| crystal | symmetry | system | functional | largest eigenvalue of κ_lat (r2SCAN, phonon BTE, T = 110 K) [W m-1 K-1] | lattice contribution to the thermal conductivity at 110 K (directional average, single isotope per element, r2SCAN + BTE) [W m-1 K-1] | Γ_4ph/Γ_total of heat-carrying phonons at 110 K (r2SCAN, BTE) [%] | r2SCAN BTE mean free path Λ50 at 50% thermal conductivity accumulation at 110 K [nm] | a-axis lattice thermal conductivity at 110 K (r2SCAN, phonon BTE) [W m-1 K-1] | component of the lattice thermal conductivity tensor along b at 110 K (DFT-r2SCAN, BTE) [W m-1 K-1] |
|---|---|---|---|---|---|---|---|---|---|
| RuGa2 | Fddd, orthorhombic | temperature: 110 | r²SCAN | 30.38 | 24.22 | 2.1 | 136.8 | 18.89 | 18.77 |